Simulation summary

LaRh2P in Cmmm / PBEsol / computed E_g 0.00 eV
Mo4TiSTe9 in Cm / GAM / computed E_g 0.00 eV
Ti2NbAl5 in I4/mmm, +6.75% shear strain between [100] and [001] / r²SCAN / computed E_g 0.00 eV
Ta5V3N6 in C2/m / HSE12+SOC / computed E_g 0.00 eV